Within PBEsol, the neutral Sn vacancy in Ti$_3$Sn (Pm-3m, No. 221) (32-atom supercell) is found to have an average nearest-neighbor outward relaxation at the defect site of -0.004 angstrom and a greatest distance moved by any host atom of 0.004 angstrom.
Pb$_2$SnI$_6$ (P3m1, No. 156) was studied in PBE+D3(BJ), where its cell parameter a equals 4.525 angstrom and its unit cell dimension c equals 20.99 angstrom.
Within Stillinger-Weber (force field), Cd3HgZnTe5 (R3m) (remark: without LO-TO splitting) is found to have a highest optical phonon frequency at Γ of 261 cm⁻¹.
the (1 0 0) MnP-type molybdenum monoarsenide surface (film 6.1 angstroms in thickness) was studied in PBE, where its vacuum work function equals 4.7 eV.
Within PBE, the (0 1 0) alpha-zirconium monosilicide surface (film 9.5 angstroms in thickness) (remark: doubtful) is found to have a N(E) within ~0.2 eV of E$_F$ of 0.379 states/eV per atom.
Co$_2$Ni$_3$ (Immm, No. 71) was studied in LDA, where its net magnetic moment μ equals 1.0 μB per atom.
Within PBEsol, the (0 1 0) Ta$_2$WMo$_2$ surface (Fmmm, No. 69) (film 9.1 angstroms in thickness) is found to have a surface energy of 3.0 J m-2.
the (1 1 0) CoNiSi$_2$ surface (Pmm2, No. 25) (film 8.7 angstroms in thickness) was studied in LDA, where its N(E) within ~0.2 eV of E$_F$ equals 0.570 states/eV per atom.